Within r2SCAN, TaB$_{2}$, amorphous phase (nspin = 1, connectivity from covalent radii with 0.45 Å tolerance on their sum) (remark: a learned potential made the glass) is found to have a N_B-B (mean coordination number) of 2.96, an average coordination number of B by Ta of 5.08, an average coordination number of Ta by B of 10.17 and a N_Ta-Ta (mean coordination number) of 7.32.